| formula | space group | system | method | result |
|---|---|---|---|---|
| Mg2Cd2SeTe3 | #38 | - | DFT-PBEsol | onset of strong absorption (10 per μm) 2.527 eV; reflectance at 589 nm 25.61 %; refractive index at 589 nm 3.035; extinction coefficient at 589 nm 0.200; refractive index at 193 nm 1.546; extinction coefficient at 193 nm 2.343 |
| SnGeSi6 | I-4 | +1.2% biaxial strain in the (100) plane | MACE-MPA-0 (machine-learned potential) | volume 22.8 Å³/atom |